Simulation summary

Si(110), with one H on each top Si atom, Xe atom (no bond to the surface) of reacted XeF2 (split into Xe (with no bond to the surface) and 2 × F (on Si)), coverage 0.80 per nm²
functional: r²SCAN ΔSCF on r²SCAN+rVV10 geometries
remark: not checked against measurements; other products may be lower
ΔBE(Xe 3d5/2) vs. gas-phase XeF$_2$ (reference Xe bonded to 2 F): -4.55 eV
initial-state contribution to the Xe 3d5/2 core-level shift relative to Xe bonded to 2 F in gas-phase XeF$_2$: -3.53 eV
final-state contribution to the Xe 3d5/2 core-level shift relative to Xe bonded to 2 F in gas-phase XeF$_2$: -1.02 eV